Computed values

1. bare C54-TiSi2(001), surface Ti atom (bonded to 7 Si, and to N and Ta of the adsorbate; 0.1 Å above the adsorbate-free surface's top heavy atom) beside reacted Ta(NtBu)(NEt2)3 (split into C12H29N3Ta (on Si and Ti) and C4H10N (on Si and Ti)), coverage 0.64 per nm²: PBEsol ΔSCF on r²SCAN+rVV10 geometries (remark: its lab check passed, but had no case like this; the thin slab distorts; the surface is metastable, as it has a lower form; other products may be lower) XPS chemical shift of Ti 2p3/2 from the substrate component 0.52 eV
2. pristine TiN(100), surface Ti atom (bonded to 5 N, and to N of the adsorbate; 0.1 Å below the adsorbate-free surface's top heavy atom) beside intact adsorbed NMe3, at a coverage of 0.86/nm²: RPBE ΔSCF on r²SCAN+rVV10 geometries (remark: its lab check passed, but had no case like this) XPS chemical shift of Ti 2p3/2 from the substrate component 0.14 eV
3. hydroxylated anatase TiO2(001), with 4.7 terminal OH per nm², surface Ti atom (bonded to 5 O, and to N of the adsorbate; 1.4 Å below the adsorbate-free surface's top heavy atom) beside reacted Hf(NMe2)4 (turned into C8H25HfN4 (with H from the slab, on O and Ti)), coverage 0.78 per nm²: HSE06 ΔSCF on r²SCAN+rVV10 geometries (remark: its lab check passed, but had no case like this; the real surface's full reconstruction is left out; other products may be lower; less sure, as electrons probably drifted into a level that the hole pulls down; less sure for a transition metal in a compound) XPS chemical shift of Ti 2p3/2 from the substrate component -0.47 eV